{"formula": "ZnBeTe₂", "sg": "P3m1", "xc": "r2SCAN+rVV10", "electron density-of-states effective mass [m_e]": 1.5, "electron effective density of states (Nc) at room temperature [cm^-3]": 4.8e+19, "spacing of the two lowest CBs [eV]": 0.54, "m_h [m_e]": 0.66, "m*_DOS,h [m_e]": 1.1, "effective valence band density of states (300 K) [cm^-3]": 2.9e+19}